With PBEsol on HSE06 geometries, we obtain for Cu incorporated on the Sn sublattice in rutile SnO2 [P42/mnm] (charge 0, spin 3/2, about C2v symmetry, nucleus: Sn with 6 O at 2.05 to 2.09 Å, 3.15 Å from the atom with the most spin, mean of 2 alike) (remark: the ground state is unsure; the isotropic part lacks core polarization) an a_iso(¹¹⁹Sn) of 68.2 MHz and a ¹¹⁹Sn dipolar hyperfine coupling T (A∥ = a_iso + 2T) of -1.67 MHz.